First-principles data

## α-cristobalite SiO2(101) with 4.9 single silanols per nm², band of the torsion of OH bonded to Si (2 modes per cell) at the reacting site before the step Zr-O-H* + HfCl4 → Zr-O-HfCl3* + HCl (earlier: ZrCl4 binds at O-H and loses Cl as HCl, then H2O replaces the grafted group's Cl with OH, releasing HCl (three times)), 1.6 nm² cell
r²SCAN+rVV10 results
remark: such values missed their lab check in r2SCAN+rVV10
ω_harm (lowest mode of the band): 812 1/cm
position of the band's highest-lying mode in the harmonic approximation: 833 1/cm
band position in the harmonic approximation with the electric vector perpendicular to the surface: 812 1/cm
harmonic wavenumber for an electric field parallel to the surface: 823 1/cm